Computed values

crystal; space group; system; method; result
tetragonal Fe₄CoAs₄; I4/m; -; PBEsol; energy of formation -0.2 eV per atom
FePtCuNi2; Pm; Pm order with 43% unlike pairs; r2SCAN; net moment 0.9 μB per atom